| Formula | Space group | Case | Functional | Remark | Result |
|---|---|---|---|---|---|
| sinoite (Si2N2O) | - | F atom occupying an O lattice site (F_O), net spin 0 μB at charge +1 and 1 μB at charge 0 | DFT-r2SCAN | one charge is never the lowest (negative U); one vibration describes it poorly; such values missed their lab check | Huang–Rhys factor S for relaxation in charge state +1 from the geometry of charge state 0 47; 1D effective phonon energy ħΩ, charge +1, +1/0 CCD 51 meV; 1D effective phonon energy ħΩ, charge 0, +1/0 CCD 39 meV; full width at half maximum of the emission band at 0 K for hole capture at charge 0 0.60 eV |
| baddeleyite-type HfO2 | - | Lu–Lu complex (Lu_Hf–Lu_Hf), net spin 0 μB at charge 0 and 1 μB at charge -1, in a metastable form at charge -1 | HISS | one charge is never the lowest (negative U); one vibration describes it poorly; from an extrapolated curve; such values missed their lab check | Huang–Rhys factor S for relaxation in charge state 0 from the geometry of charge state -1 59 |
| GaAs | - | Te–vacancy complex (Te_As–Va_As), net spin 0 μB at charge +2 and 1 μB at charge +1 | DFT-r2SCAN | one charge is never the lowest (negative U); one vibration describes it poorly; such values missed their lab check | Huang–Rhys factor S for relaxation in charge state +2 from the geometry of charge state +1 36; 1D effective phonon energy ħΩ, charge +2, +2/+1 CCD 11 meV; Huang–Rhys factor S for relaxation in charge state +1 from the geometry of charge state +2 41; 1D effective phonon energy ħΩ, charge +1, +2/+1 CCD 11 meV |
| alpha-quartz SiO2 | - | C–Cu complex (C_O–Cu_i), net spin 0 μB at charge +3 and 1 μB at charge +2, in a metastable form at charge +2 | HISS | the same atoms are lower as another defect; the pair isn't bound at some charges; an unsure charge correction; one vibration describes it poorly; such values missed their lab check | Huang–Rhys factor S for relaxation in charge state +3 from the geometry of charge state +2 93; 1D effective phonon energy ħΩ, charge +3, +3/+2 CCD 16 meV; Huang–Rhys factor S for relaxation in charge state +2 from the geometry of charge state +3 73; 1D effective phonon energy ħΩ, charge +2, +3/+2 CCD 19 meV; photoluminescence linewidth at 0 K for recombination of a conduction-band electron with the defect in charge state +3 0.57 eV |
| GaN | - | As–N complex (As_N–N_i), net spin 0 μB at charge +3 and 1 μB at charge +2 | DFT-HSE06 | it has rearranged away from the named sites; one charge is never the lowest (negative U); one vibration describes it poorly; such values missed their lab check | Huang–Rhys factor S for relaxation in charge state +3 from the geometry of charge state +2 58; 1D effective phonon energy ħΩ, charge +3, +3/+2 CCD 26 meV; 1D effective phonon energy ħΩ, charge +2, +3/+2 CCD 16 meV |
| hexagonal GeO2 | - | Mg atom occupying a Ge lattice site (Mg_Ge), net spin 0 μB at charge 0 and 1 μB at charge -1, in a metastable form at charge -1 | DFT-HSE06 | it has rearranged away from the named sites; one vibration describes it poorly; from an extrapolated curve; such values missed their lab check | Huang–Rhys factor S for relaxation in charge state -1 from the geometry of charge state 0 63 |
| 4H-SiC | P63mc | As on Si's site next to interstitial H, on the hexagonal site of Si, net spin 0 μB at charge +2 and 1 μB at charge +1, in a metastable form at charge +1 | DD-r2SCAN | one charge is never the lowest (negative U); the pair isn't bound at some charges; one vibration describes it poorly; such values missed their lab check | Huang–Rhys factor S for relaxation in charge state +2 from the geometry of charge state +1 19; 1D effective phonon energy ħΩ, charge +2, +2/+1 CCD 142 meV; 1D effective phonon energy ħΩ, charge +1, +2/+1 CCD 75 meV |
| fluorite CaF2 | - | O atom occupying a F lattice site (O_F), net spin 0 μB at charge +1 and 1 μB at charge 0 | HISS | a lower electronic state was found; one vibration describes it poorly; such values missed their lab check | Huang–Rhys factor S for relaxation in charge state +1 from the geometry of charge state 0 51; 1D effective phonon energy ħΩ, charge +1, +1/0 CCD 77 meV; Huang–Rhys factor S for relaxation in charge state 0 from the geometry of charge state +1 190; 1D effective phonon energy ħΩ, charge 0, +1/0 CCD 31 meV |